Computed values

* Ca$_{2}$Rh$_{3}$In (R$\bar{3}$m): DFT-r2SCAN (remark: metallic, and in good metals electrons carry most of the heat) B/G ratio 2.52, speed of longitudinal sound waves 4.81 km s⁻¹, transverse sound velocity 2.45 km s⁻¹, mean sound velocity v$_{m}$ 2.75 km s⁻¹, T$_{Debye}$ 306 K, minimum lattice thermal conductivity κ$_{min}$ 0.76 W/m-K
* Cs$_{2}$V$_{2}$O$_{6}$·H$_{2}$O (Pbcm): DFT-r2SCAN c-axis electron effective mass 2.6 m_e
* IrPdPt3 (P-1): DFT-r2SCAN Fermi-level density of states g(E$_{F}$) in the presence of SOC 1.46 per eV per atom
* Ga$_{3}$Sn$_{2}$ (R$\bar{3}$m): DFT-r2SCAN average volume per atom 22.5 A^3/atom